Calculated properties

L10 VRh, W-on-vanadium substitution, 1 of 16 replaced; optB88-vdW (remark: doubtful: it includes the strain energy of another functional's geometry); ΔE$_{sub}$: 0.47 eV
Cd$_5$STe$_4$(100) slab [No. 44], 9.0 Å slab; WC; IP: 5.43 eV
Y-Ru-Ni compound Y$_2$RuNi [No. 225]; PBEsol; heat of formation: -0.32 eV atom⁻¹
Sc3AuGa2 [P4/mmm]; LDA (remark: doubtful); density of states N(E) averaged over approximately E$_F$ ± 0.2 eV: 0.838 states/eV per atom
Au4MgIn7 [Fd-3m], far pair; TM (remark: doubtful: it includes the strain energy of another functional's geometry); defect pairing energy (negative when pairing is favourable): 0.126 eV
MgLa$_2$Rh$_3$Ge$_4$ (magnesium lanthanum rhodium germanide) [No. 115], K-on-La substitution, 1 of 8 replaced; vdW-DF2; density of states N(E) averaged over approximately E$_F$ ± 0.4 eV: 0.639 states/eV per atom
Co2NiSi3, (11-20) film, about 8 Å thick ({110} on the underlying cubic axes), with Ir for the outermost Co; LDA; density of states N(E) averaged over approximately E$_F$ ± 0.2 eV: 0.510 states/eV per atom
TaV4Mo5 [P4/mmm], (110) surface, 8.7 Å film; LDA (remark: doubtful); density of states N(E) averaged over approximately E$_F$ ± 0.2 eV: 0.880 states/eV per atom
BeCd$_2$SeTe$_2$(100) slab [No. 119], 8.5 Å slab; PBEsol; IP: 5.16 eV
Ca$_2$Ga$_2$O$_5$ (calcium gallium oxide) [No. 46], Al-on-Ga substitution (6-fold site), 1 of 8 replaced; HSE06; calculated largest energy gap near the Fermi level: 4.271 eV; calculated E$_{gap}$ (HOMO-LUMO): 4.271 eV
Pd-Au-Sn compound PdAu$_2$Sn$_2$ [No. 15], neutral Au vacancy defect, calculated in a cell of 30 atoms; r2SCAN; mean outward NN displacement Δr around the defect: -0.137 Å; largest displacement magnitude among host-lattice atoms: 0.669 Å
Sc4PAsSb2 [P2/m], neutral As interstitial, 32-atom cell; r2SCAN; largest displacement magnitude among host-lattice atoms: 0.380 Å
Ca-Pt-Cu-Ga compound CaPtCuGa$_2$ [No. 119]; BEEF-vdW; density of states N(E) averaged over approximately E$_F$ ± 0.2 eV: 0.499 states/eV per atom
Zn-Al compound ZnAl [No. 129], neutral Al-on-Zn antisite defect, calculated in a cell of 32 atoms; WC (remark: doubtful); density of states N(E) averaged over approximately E$_F$ ± 0.4 eV: 0.341 states/eV per atom
Ta-W-Mo compound Ta$_2$W$_4$Mo [No. 8], (010)-oriented surface, 9.0 Å slab; vdW-DF-C09 (remark: doubtful: it includes the strain energy of another functional's geometry); γ$_{surf}$: 3.65 J/m^2
Pt-Pd compound PtPd$_5$ [No. 12], (010)-oriented surface, 16.5 Å slab; optB86b-vdW; density of states N(E) averaged over approximately E$_F$ ± 0.2 eV: 2.229 states/eV per atom